At the WC level, BaPbCa2Te4 [P4/mmm] (remark: doubtful: it includes the strain energy of another functional's geometry) shows a mixing energy relative to BaCaTe2 and PbCaTe2 in the P4/mmm structure of 16.84 meV/atom.

At the DFT (PBEsol) level, Ca4Pb3BaTe8 [I4/mmm] shows a mixing energy relative to BaCaTe2 and PbCaTe2 in the P4/mmm structure of 6.059 meV/atom.